DFT results

| crystal | space group | functional | volume [Å³ per atom] |
|---|---|---|---|
| Nb2CP | P63/mmc | LAK | 14 |